First-principles data

Bi2OS2, neutral O vacancy in a sheet, 20-atom cell by r2SCAN => E_vac − E_CBM 4.1 eV
Ge4H, sheet, with F for the outermost H by HSE06 => E_vac − E_CBM 6.6 eV
ilmenite SnMgO3, (0001) facet, film 18.8 angstroms in thickness by HSE06@PBE => E_vac − E_CBM 2.9 eV
Cd2ZnTe3 in P3m1, (11-20) surface, 9.1 Å film by PBE => E_vac − E_CBM 3.8 eV
Al3As2Sb in P3m1, No. 156, (11-20) facet, film 6.2 angstroms in thickness by HSE06@PBE => E_vac − E_CBM 4.8 eV
Si2Ge2H, two-dimensional crystal, bromine replacing the outermost hydrogen by LDA => E_vac − E_CBM 5.3 eV
In2AlGa3N6 in P31m, No. 157, (10-10) facet, film 14.8 angstroms in thickness by HSE06@PBE => E_vac − E_CBM 3.9 eV
beta-Sn3N4, (0001) facet, film 8.7 angstroms in thickness by LAK => E_vac − E_CBM 5.6 eV
GaAlTe2 in P3m1, sheet, 1 layer by PBE+D3(BJ) (remark: doubtful) => E_vac − E_CBM 3.6 eV
chalcopyrite CdGeP2 in I-42d, No. 122, (110) facet, film 10.1 angstroms in thickness by PBEsol => E_vac − E_CBM 4.5 eV [observed: CdGeP2 (chalcopyrite, I-42d): electron affinity = 3.98 eV]
HfO2 in Pca2_1, No. 29, (010) facet, film 15.2 angstroms in thickness by PBE => E_vac − E_CBM 3.5 eV [observed: HfO2 (phase not stated): electron affinity = 2.5 eV]
ZnMg4S5 in C2/m, No. 12, (100) facet, film 10.6 angstroms in thickness by r2SCAN => E_vac − E_CBM 3.5 eV